## triclinic VInK2F6 (No. 2)
r2SCAN+U shifted to the HSE06 gap results
static index of refraction (electronic only): 1.59
electronic dielectric constant: 2.54
real refractive index (589 nm): 1.62
Δn (long-wavelength limit): 0.024
Δn at 589 nm: 0.030
constringence: 30